Calculated properties

With HSE06 (partly with r2SCAN force constants) + T-matrix and Boltzmann transport, we obtain for a substitutional Au impurity in cubic diamond (carbon) (1×10^20 uncharged defects per cm³, each with 3 unpaired electrons) (remark: the same calculation in r2SCAN missed its lab check; leaves out scattering by the defect's spin or reorientation; from a small supercell, whose images affect the defect strongly) a loss of lattice thermal conductivity (LTC) at 300 K of 81 % and a defect-induced thermal resistivity at 300 K of 1.6 m K/kW.

With HSE06 (partly with r2SCAN force constants) + T-matrix and Boltzmann transport, we obtain for Sc on Si's site in 4H-SiC [P63mc] (4H polytype, quasi-cubic (k) Si site, charge -1, no free-carrier scattering, 1e20 defects/cm³, averaged over directions) (remark: the same calculation in r2SCAN missed its lab check on dopants that give free carriers; the defect's scattering is probably a little low; from a small supercell, whose images affect the defect strongly) a loss of lattice thermal conductivity (LTC) at 300 K of 53 % and a defect-induced thermal resistivity at 300 K of 2.4 m K/kW.

Calculations on Sc on Ga's site in wurtzite GaN [P63mc] (neutral, 1e20 defects/cm³, averaged over directions) with r2SCAN + T-matrix and Boltzmann transport (remark: this method missed its lab check) yield a loss of lattice thermal conductivity (LTC) at 300 K of 28 % and a defect-induced thermal resistivity at 300 K of 1.6 m K/kW.

With HSE06 (partly with r2SCAN force constants) + T-matrix and Boltzmann transport, we obtain for interstitial O in wurtzite AlN [P63mc] (neutral, 1e20 defects/cm³, averaged over directions) (remark: the same calculation in r2SCAN missed its lab check) a loss of lattice thermal conductivity (LTC) at 300 K of 45 % and a defect-induced thermal resistivity at 300 K of 2.4 m K/kW.

With HSE06 (partly with r2SCAN force constants) + T-matrix and Boltzmann transport, we obtain for As incorporated on the B sublattice in boron nitride [F-43m, no. 216] ([defect] = 1×10²⁰ cm⁻³, q = +2, ignoring scattering from mobile carriers) (remark: the same calculation in r2SCAN missed its lab check on dopants that give free carriers; the defect's scattering is probably a little low; from a small supercell, whose images affect the defect strongly) a loss of lattice thermal conductivity (LTC) at 300 K of 60 % and a defect-induced thermal resistivity at 300 K of 1.6 m K/kW.

With HSE06 (partly with r2SCAN force constants) + T-matrix and Boltzmann transport, we obtain for Cr on B's site in zinc-blende BP [F-43m] (charge +1, 2 unpaired electrons, no free-carrier scattering, 1e20 defects/cm³) (remark: the same calculation in r2SCAN missed its lab check on dopants that give free carriers; leaves out scattering by the defect's spin or reorientation; from a small supercell, whose images affect the defect strongly) a loss of lattice thermal conductivity (LTC) at 300 K of 71 % and a defect-induced thermal resistivity at 300 K of 4.5 m K/kW.

Calculations on Mg in an interstitial position in corundum (aluminum(III) oxide) (charge state +2, free-carrier scattering neglected, defect concentration 1 × 10²⁰ cm⁻³, directionally averaged) with r2SCAN + T-matrix and Boltzmann transport (remark: this method missed its lab check on dopants that give free carriers; the defect's scattering is probably a little low) yield a loss of lattice thermal conductivity (LTC) at 300 K of 18 % and a defect-induced thermal resistivity at 300 K of 5.6 m K/kW.

Calculations on P incorporated on the Ga sublattice in IGZO [R3m, no. 160] (ordered approximant, 1e20 defects/cc, each with charge +2, excl. free-carrier scattering, directional avg.) with HSE06 (partly with r2SCAN force constants) + T-matrix and Boltzmann transport (remark: the same calculation in r2SCAN missed its lab check on dopants that give free carriers; the defect's scattering is probably a little low; the real, disordered material conducts heat much less well; probably a little high, from the phonon mesh) yield a loss of lattice thermal conductivity (LTC) at 300 K of 16 % and a defect-induced thermal resistivity at 300 K of 7.5 m K/kW.

Calculations on K incorporated on the Ga sublattice in ZB gallium monoarsenide (defect charge -2, K in a relaxed off-site position, scattering by free carriers excluded, 1e20 defects per cm³) with PBEsol (partly with r2SCAN force constants) + T-matrix and Boltzmann transport (remark: the same calculation in r2SCAN missed its lab check on dopants that give free carriers; the defect's scattering is probably a little low; from a small supercell, whose images affect the defect strongly; rough, as an atom is too loosely held to be harmonic) yield a loss of lattice thermal conductivity (LTC) at 300 K of 65 % and a defect-induced thermal resistivity at 300 K of 51 m K/kW.

With HSE06 (partly with r2SCAN force constants) + T-matrix and Boltzmann transport, we obtain for B incorporated on the P sublattice in zincblende indium monophosphide [F-43m, no. 216] ([defect] = 1×10²⁰ cm⁻³, q = -2, ignoring scattering from mobile carriers) (remark: the same calculation in r2SCAN missed its lab check on dopants that give free carriers; the defect's scattering is probably a little low) a loss of lattice thermal conductivity (LTC) at 300 K of 39 % and a defect-induced thermal resistivity at 300 K of 8.8 m K/kW.

Calculations on Mg in an interstitial position in β-trisilicon tetranitride (charge state +2, free-carrier scattering neglected, defect concentration 1 × 10²⁰ cm⁻³, directionally averaged) with r2SCAN + T-matrix and Boltzmann transport (remark: this method missed its lab check on dopants that give free carriers; the defect's scattering is probably a little low; this method makes the pure crystal's conductivity far too high; a defect's relative effect may be much too large; rough, as an atom is too loosely held to be harmonic) yield a loss of lattice thermal conductivity (LTC) at 300 K of 29 %.

With r2SCAN + T-matrix and Boltzmann transport, we obtain for Be incorporated on the Al sublattice in zincblende aluminium arsenide ([defect] = 1×10²⁰ cm⁻³, q = -1, ignoring scattering from mobile carriers) (remark: this method missed its lab check on dopants that give free carriers; the defect's scattering is probably a little low) a loss of lattice thermal conductivity (LTC) at 300 K of 24 % and a defect-induced thermal resistivity at 300 K of 3.1 m K/kW.

With PBEsol (partly with r2SCAN force constants) + T-matrix and Boltzmann transport, we obtain for Er incorporated on the Mg sublattice in B1 magnesium monoxide ([defect] = 1×10²⁰ cm⁻³, q = +1, ignoring scattering from mobile carriers) (remark: the same calculation in r2SCAN missed its lab check on dopants that give free carriers; the defect's scattering is probably a little low) a loss of lattice thermal conductivity (LTC) at 300 K of 32 % and a defect-induced thermal resistivity at 300 K of 8.9 m K/kW.